First-principles data

CHOH on Mo(321) at an initial Cp coverage of 2.4 nm⁻², lateral cell area: 1.67 nm² by r²SCAN+rVV10//rev-vdW-DF2 (remark: the same calculation in rev-vdW-DF2 missed its lab check on clean surfaces; the layer has a lower arrangement that the search missed) => formation energy (against CH4(g), H2O(g) and H2(g)) 0.95 eV
polar o-HfO$_{2}$ co-doped with cation-site Y (3.12%) and anion-site H (1.56%), zero stress, one Hf$_{31}$YO$_{63}$H special quasirandom structure (SQS) by DFT-PBEsol (remark: not checked against measurements) => Hill bulk modulus 218 GPa, Hill shear modulus 110 GPa